Calculated properties

## AsS2, neutral sulfur-site vacancy (VS) (next to 1 S) in a sheet, supercell of 30 atoms, under sulfur-rich conditions
DFT (r2SCAN) results
remark: doubtful: it includes the strain energy of another functional's geometry
E_f: 0.80 eV

## MgPt2Ga (No. 194), neutral magnesium antisite on the gallium site (MgGa), 32-site supercell, all Δμ = 0 relative to the elemental phases
DFT (r2SCAN) results
E_f: 0.14 eV

## V2Pt2SSe7 (Pm), neutral Se vacancy (site 1 of 7), 24-atom cell, from the pure elements
r2SCAN+D3(BJ) results
E_f: 1.70 eV

## Mg4Sn3 (No. 71), neutral native tin interstitial (Sn_{i}), supercell of 35 atoms, under magnesium-rich conditions
DFT (PBEsol) results
E_f: 1.81 eV

## ordered Sn0.8Ge0.2Te (No. 12), neutral tin antisite on the tellurium site (SnTe) (site 2 of 3), 30-site supercell, all Δμ = 0 relative to the elemental phases
rev-vdW-DF2 results
remark: doubtful: it includes the strain energy of another functional's geometry
E_f: 1.18 eV

## Hf3Ni4Si4 (No. 71), neutral hafnium-site vacancy (VHf) (12-fold site), 33-site supercell, all Δμ = 0 relative to the elemental phases
DFT (PBEsol) results
E_f: 4.28 eV

## ordered Mg0.5Zn0.5La2 (No. 123), neutral magnesium antisite on the zinc site (MgZn), 24-site supercell, all Δμ = 0 relative to the elemental phases
r2SCAN+SOC results
remark: doubtful: it includes the strain energy of another functional's geometry
E_f: 0.52 eV

## YSb4Te7 (P-3m1), neutral Te vacancy (site 1 of 4), 36-atom cell, from the pure elements
HSE06+D3(BJ) results
remark: doubtful: it includes the strain energy of another functional's geometry
E_f: 1.28 eV